Task: estimate the HSE12 result for an ultrathin sheet of AgGaP₂Se₆ (P-31c, no. 163) (2-layer stack).
Answer: calculated minimum direct band gap 2.098 eV
As measured, bulk AgGaP2Se6 (α, orthorhombic, Pbca) has a band gap of 2.6 eV.

Task: estimate the r²SCAN result for the (11-20) surface plane of SrSn₂Ge₂ (P-3m1, no. 164) (film 9.6 angstroms in thickness).
Answer: nearest-neighbor distance averaged over all atoms 2.843 Å, slab thickness between the outermost nuclei 7.318 Å and minimum interatomic distance 2.728 Å

Task: estimate the optPBE-vdW result for the (10-10) surface plane of Y₆RuGa₂ (P-62m, no. 189) (film 6.7 angstroms in thickness).
Answer: electron work function 3.2 eV

Q: What does r²SCAN give for YFe₄Ni₈ (C2/m, no. 12)?
A: The N(E) within ~0.4 eV of E_F is 0.788 states/eV per atom, the spin polarisation near the Fermi level is -57.85 % and the largest atomic spin magnetic moment is 2.900 μB.

Q: What does vdW-DF-cx give for the (010) surface plane of Y₃CoTe (P2₁/m, no. 11) (film 7.8 angstroms in thickness)?
A: The electron work function is 2.2 eV.

Task: estimate the r²SCAN result for InSeO3F (P-1).
Answer: direction-averaged hole mass m_h (harmonic mean) 1.740 m₀

Q: What does r²SCAN give for Pt₂I₃Br₂Cl (P1, no. 1)?
A: The density is 6.312 g/cc, the nearest-neighbor distance averaged over all atoms is 2.504 Å, the a-axis length is 6.715 Å, the lattice parameter b is 6.795 Å, the c-axis lattice parameter is 12.96 Å and the mean bond length at the I site for 2-fold coordination is 2.772 Å.

Task: estimate the r2SCAN+SOC result for the (110) surface plane of ZrTaC (C2/m, no. 12) (film 12.1 angstroms in thickness).
Answer: N(E) within ~0.2 eV of E_F 0.662 states/eV per atom

Task: estimate the HSE06 result for Ge3Si2 (I41/amd).
Answer: calculated minimum direct band gap 1.033 eV

Task: estimate the PBEsol result for the (11-20) surface plane of CoNiCu₆ (P3m1, no. 156) (film 3.7 angstroms in thickness).
Answer: surface formation energy 2.1 J m-2

Q: What does PBEsol give for MgZn₅STe₃Se₂ (Pm, no. 6)?
A: The average volume per atom is 25 Å³ per atom.

Q: What does r2SCAN+SOC give for Ba₃Au₂Ge₄ (C2/m, no. 12)?
A: The calculated band gap is 0.0 eV.

Q: What does r²SCAN give for Ni substituting for Fe in FeAlGe (P42/mmc) (1 in 8)?
A: The N(E) within ~0.4 eV of E_F is 0.559 states/eV per atom.

Q: What does HSE06 give for the (001) surface of Y2FeC2 (C2/m) (11.3 Å film)?
A: The N(E) within ~0.2 eV of E_F is 0.205 states/eV per atom, the spin polarisation near the Fermi level is -13.12 % and the largest atomic spin magnetic moment is 2.210 μB.

Task: estimate the PBEsol result for Ti₄BiN₂S (P-6m2, no. 187).
Answer: ΔH_f -1.4 eV per atom

Task: estimate the HISS result for a Si-on-P substitution in a sheet of P₂WO₈ (substitution level 1/6).
Answer: net spin magnetisation per cell 1 μB